Computed values

| compound | space group | system | theory | remark | WF [eV] |
|---|---|---|---|---|---|
| rhombohedral potassium titanium sulfide KTiS2(11-20) | R3m | film thickness 5.3 Å | GGA-PBEsol | - | 3.08 |
| cubic Ni-Bi compound NiBi2(110) | Pa-3 | film thickness 9.2 Å | r²SCAN+rVV10 | - | 4.13 |
| tetragonal Co-Au compound Co8Au(001) | I4/mmm | film thickness 3.5 Å | HSE06 | doubtful: the run may have ended in a false, metastable or unconverged electronic or spin state | 4.13 |
| Au2SnSb | R-3m | (11-20) surface, 6.1 Å film | r²SCAN+SOC | - | 4.71 |
| tetragonal Nb-Ru compound Nb7Ru(100) | I4/mmm | film thickness 6.9 Å | HSE12s | - | 4.64 |
| nickel silicide NiSi2 | - | film, in (311) orientation,, thickness ~15 Å, Ge replacing the outermost Si atoms | GGA-PBEsol | - | 4.72 |
| Sc3Rh2PdGa3 | P-62m | (10-10) surface, 6.2 Å film | HSE06 | - | 3.54 |
| tetragonal Rh-Sn compound Rh3Sn(100) | I4/mmm | film thickness 5.9 Å | SCAN+rVV10 | - | 4.81 |
| Ti5In | Amm2 | (010) surface, 7.3 Å film | HSE06 | - | 3.33 |
| BaYPt2P2 | P-3m1 | (11-20) surface, 4.1 Å film | v2-sregTM | - | 3.39 |
| monoclinic strontium cobalt rhenium oxide Sr2CoReO6(010) | P21/c | film thickness 5.5 Å | GGA-PBEsol | not the ground state; doubtful | 3.95 |
| rhombohedral Ta-Nb compound Ta2Nb5(10-11) | R-3m | film thickness 7.9 Å | r²SCAN | - | 3.79 |
| tetragonal Pd-Ni compound Pd4Ni(101) | I4/mmm | film thickness 8.1 Å | vdW-DF-cx | - | 4.73 |
| Mn4Co3Ni | P4/mmm | (110) surface, 4.0 Å film | GGA-PBEsol | - | 4.72 |
| molybdenum ruthenium silicide MoRu3Si2 | - | film, in (110) orientation,, thickness: approx. 8 Å, indexing: ordered cell, substitution: Co for outermost Ru | r²SCAN | - | 4.69 |
| tetragonal Mg-Sc-Hf compound MgSc2Hf(110) | P4/mmm | film thickness 6.8 Å | MGGAC | - | 3.41 |